Calculated properties

r2SCAN meta-GGA predicts that the (011̄1) surface plane of trigonal Rb₂BaPb₂UO₉ (P3̄m1, no. 164) has a surface formation energy of 0.8 J m-2.